## Cs3Al3OSe4S (P-1, #2)
r²SCAN results
energy above competing phases: 67 meV/atom

## La3Bi2Te3 (P4/nmm)
r2SCAN+rVV10 results
bulk modulus: 50 GPa